## monoclinic ZrNa<sub>2</sub>K<sub>2</sub>S<sub>3</sub>Se (Cm)
DFT (r2SCAN) results
lowest zone-center optical phonon frequency (negative if imaginary): 55.16 1/cm
one-third of the trace of the high-frequency dielectric tensor: 2.867
mean long-wavelength refractive index: 1.693

## orthorhombic PdKCsCl<sub>4</sub> (Pmmm)
DFT (LDA) results
remark: doubtful
orientationally averaged effective hole mass (harmonic average): 2.840 m_0

## hexagonal Ti<sub>2</sub>ZrHf<sub>3</sub>N<sub>6</sub> (P-6m2)
MS-PBEl results
electronic DOS in a window of about ±0.4 eV centered on the Fermi energy: 0.281 states/eV per atom

## orthorhombic Al<sub>2</sub>GaP<sub>3</sub> (C222<sub>1</sub>)
mBJ results
theoretical E<sub>g</sub>: 2.4 eV

## tetragonal ScFrO<sub>2</sub> (I-42d)
DFT-PBEsol results
static k value: 15

## triclinic In<sub>2</sub>CuAgSeSTe<sub>2</sub> (P1)
optPBE-vdW results
E<sub>form</sub>: -0.3 eV per atom

## tetragonal CuBa<sub>2</sub>O<sub>2</sub>F<sub>2</sub> (I4/mmm)
DFT-PBEsol results
E<sub>form</sub>: -2.6 eV per atom

## trigonal PbScIO<sub>6</sub> (P312)
DFT-PBEsol results
bulk modulus B: 92 GPa